FeMoTa₄ in #123 / r2SCAN meta-GGA / bulk modulus B0 219 GPa
K5AgO2S in P4/mmm / r2SCAN+rVV10 / sulfur 3p occupation number per atom 5.4 / occupied S 3p band centre relative to the VBM -0.94 eV
Y4TiO4Se4 in C2/m / r2SCAN meta-GGA / effective mass of electrons along the crystallographic b axis 0.22 mₑ / conduction-band effective mass 10° off the bc-plane normal 2.2 mₑ / me* at 10° from c 18 mₑ
Cu₃RuCa₂Ge₄ in #115, Ru-99 Mossbauer data / r2SCAN meta-GGA / Ru Mössbauer shift δ (w.r.t. Ru metal) -0.39 mm/s / nuclear quadrupole coupling constant of ruthenium -0.35 mm/s / zz component of the Ru electric-field-gradient tensor in its principal axis system -4.55 ×10²¹ V/m² / EFG asymmetry parameter η at the Ru site 0.00
Al₃CoY₂ in #194 / r2SCAN meta-GGA / net spin moment 0.00 Bohr magnetons per atom
NpMg₃Rb₂F₁₂ in #166 / r2SCAN meta-GGA / conduction-band density-of-states effective mass 26 mₑ / effective density of states for electrons at T = 300 K 3.2e+21 cm⁻³ / energy of the next same-spin conduction band above the lowest conduction band 0.72 eV / energy of the opposite-spin conduction band minimum above the CBM 1.14 eV / hole density-of-states effective mass 39 mₑ / effective density of states in the valence band at 300 K 6.1e+21 cm⁻³
Au₂YSrGe₂ in #164 / r2SCAN meta-GGA / cell volume per atom 23.3 Å3/atom
Hf₃O₃N₂ in #63 / HSE06 hybrid DFT / calculated minimum direct band gap 4.74 eV / calculated band gap with SOC 4.57 eV / calculated direct gap Eg,dir with spin-orbit coupling included 4.73 eV
UThO₄ in #166 / r2SCAN+U / mh* (ab plane) 3.9 mₑ
OsBr2Cl8 in C2/m / r2SCAN+rVV10 / zz component of the Br electric-field-gradient tensor in its principal axis system 105 ×10²¹ V/m² / EFG asymmetry parameter η at the Br site 0.41 / absolute value of eQV_zz/h at the bromine nucleus 783 MHz / highest NQR transition frequency for Br 402 MHz
AlGa₂Ir₂NiZr₃ in #38 / r2SCAN meta-GGA / cell volume per atom 16.7 Å3/atom
RuBrF3 in Cmmm / r2SCAN+rVV10 / conduction-band density-of-states effective mass 8.7 mₑ / effective density of states for electrons at T = 300 K 6.5e+20 cm⁻³ / energy of the next same-spin conduction band above the lowest conduction band 0.06 eV / hole effective mass 2.5 mₑ / hole density-of-states effective mass 8.2 mₑ / effective density of states in the valence band at 300 K 5.9e+20 cm⁻³
PdC₁₀N₂H₁₀Cl₄ in #12 / r2SCAN+rVV10 / effective mass of electrons 3.40 mₑ
DyB₂C₂ in #127 / r2SCAN meta-GGA / average interband dielectric loss factor ε″ over the 800–2500 nm band 7.8
VMg₂SrF₈ in #65 / r2SCAN+U / Mg–F nearest-neighbor distance 1.95 Å / V–F nearest-neighbor distance 2.08 Å / Sr–F nearest-neighbor distance 2.34 Å
NiZnBaF₇ in #14 / HSE06 hybrid DFT / calculated minimum direct band gap 2.94 eV
Y3Ir2Ge3 in Cmcm / r2SCAN meta-GGA / C_abs/V of a small sphere in water (400–700 nm) 14 μm²/μm³ / C_abs/V of a small sphere in water (700–1350 nm) 6.6 μm²/μm³
La2IrAgAl in P21/m / r2SCAN meta-GGA / zz component of the Ag electric-field-gradient tensor in its principal axis system 10.3 ×10²¹ V/m² / EFG asymmetry parameter η at the Ag site 0.27 / zz component of the Al electric-field-gradient tensor in its principal axis system -2.67 ×10²¹ V/m² / EFG asymmetry parameter η at the Al site 0.21 / absolute value of eQV_zz/h at the aluminum nucleus 9.47 MHz / highest NQR transition frequency for Al 2.81 MHz
Zr₂Se in #58 / HSE06 hybrid DFT / calculated band gap 0.00 eV
Ga₄CuPt₃Ca₂ in #115 / r2SCAN meta-GGA / absolute value of eQV_zz/h at the copper nucleus 18.9 MHz / highest NQR transition frequency for Cu 9.43 MHz
TaZrFeO₆ in #102 / r2SCAN+U / largest sphere-integrated spin magnetic moment 4.05 μ_B / energy change from the most favourable altermagnetic order to the most favourable competing order -6.7 meV per magnetic atom
Np₂FeK₃O₉ in #164 / r2SCAN meta-GGA / electron effective mass in the ab plane 8.7 mₑ
YSr₂LiTe₄ in #10 / r2SCAN shifted to the HSE06 gap with spin–orbit coupling / refractive index (589 nm, 44° from c) 2.79 / refractive index along the b axis at 589 nm 2.84 / refractive index at 589 nm for light polarized at 25° to a 2.92
Ti₂Cd₂BaO₇ in #44 / r2SCAN meta-GGA / calculated band gap 2.29 eV